First-principles data

ordered Sc0.2Ga0.4Al0.4N [R3m]; AM05; hole effective mass mh* harmonically averaged over directions: 0.716 m_0
CsLiZnO2 [P3m1]; PBEsol (remark: without LO-TO splitting); highest-frequency Γ mode without LO–TO splitting: 544 cm-1